Crystal  Symmetry  Case  Method  Remark  Result
In-Ga-Zn oxide (amorphous, 1:4:1 metal atomic ratio)  -  O atom (bonded to 1 In and 2 Ga; 2.63 Å from the defect) at interstitial H (charge -1; as H on metal; nearest metals In at 1.9 Å, In at 2.1 Å, Ga at 2.8 Å, In at 3.0 Å and Ga at 3.0 Å)  HSE06 on r2SCAN geometries  such values missed their lab check; a learned potential made the glass; usually not the lowest form at this charge  ¹⁷O QCC (C_Q) 6.01 MHz
α-cristobalite SiO2(101) with a single-silanol density of 4.9 nm⁻²  -  reaction O-H* + Ge(OEt)4 → O-Ge(OEt)3* + EtOH (first ligand exchange), slab area 1.63 nm² per cell  r2SCAN+rVV10  not checked against measurements  reactant Ead (negative for exothermic adsorption) -1.37 eV; reaction energy after byproduct desorption, relative to the separated reactants -0.88 eV; reaction energy from separated reactants to separated products at the most favorable site found -1.00 eV
product complex of the gas-phase ligand exchange MoOF4 + Al(N(CH3)2)3 → MoO(N(CH3)2)F3 + Al(N(CH3)2)2F  -  spin multiplicity 1  ωB97X-D3(BJ)  -  Al–F separation for the bond created by the reaction 1.68 angstrom; Mayer bond order of the Al–F bond formed in the reaction 1.09
amorphous SiOCN network in which 11% of the atoms are hydrogen (simulation cell Si40O40N18C10H14)  -  reaction Si-O + HCl → Si-Cl + H-O of one molecule with one Si-O bond, at the TS for a typical Si–O bond with length 1.62 Å and Si–O–Si angle 120°, attacked Si having 3 O and 1 N neighbors, leaving O having 2 Si  r2SCAN+rVV10  the glass is a bond-switching model; the attacked bond doesn't fully break; a higher saddle may lie on the way  r(Si_attacked–O_leaving) 1.78 angstrom; Si–Cl distance (attacked atom to the molecule's Cl) 2.80 angstrom; r(Cl_mol···H_transferred) 3.57 angstrom; distance d(O–H) between the leaving and transferred atoms 0.98 angstrom
reaction Al(CH3)2(Cp)* → Al(CH3)2* + (Cp)* on Al/Cu-terminated η2-CuAl(001) (axes b < c < a)  -  -  RPBE//rev-vdW-DF2  -  intrinsic activation energy of the surface step, from the adsorbed reactant 0.26 eV; transition-state energy referenced to the vapor-phase reactant 0.01 eV
C2H2(ads) → CHC(ads) + H(ads) on Al/Cu-terminated θ-CuAl2(101)  -  -  rev-vdW-DF2  -  length of the breaking C-H bond in the transition state 1.89 angstrom; imaginary frequency of the transition state (magnitude, rigid slab) 724 1/cm; q_Bader(ads) at the TS -1.83 e; zero-point energy contribution to the forward activation barrier -0.20 eV
wurtzite GaN  P63mc  Au on Ga's site, charge -2, no free-carrier scattering, 1e20 defects/cm³, averaged over directions  PBEsol (partly with r2SCAN force constants) + T-matrix and Boltzmann transport  the same calculation in r2SCAN missed its lab check on dopants that give free carriers; the defect's scattering is probably a little low; from a small supercell, whose images affect the defect strongly; rough, as an atom is too loosely held to be harmonic  kL (T = 300 K, boundary scattering length 20 nm) 14.6 W/(m K); kL (T = 300 K, boundary scattering length 100 nm) 29.7 W/(m K); kL (T = 300 K, boundary scattering length 1000 nm) 46.7 W/(m K)
Zn3MgSe4  P-43m, No. 215  scandium substituting for zinc (ScZn), alloy with ordered site occupancies  HSE06  a lower state may be missing; a further charge may be stable; this method missed its lab check  highest stable defect charge state 1 e; q_min (lowest stable charge state) 0.00 e